First-principles data

| Formula | Symmetry | Case | Functional | Remark | Highest zone-center phonon [cm⁻¹] |
|---|---|---|---|---|---|
| MoPt | Pmma | +1% uniaxial strain along [001], other dimensions held | MEAM (force field) | without LO-TO splitting | 329 |
| Ge$_2$STe | R3m | at 2 GPa | r2SCAN+rVV10 | without LO-TO splitting | 228 |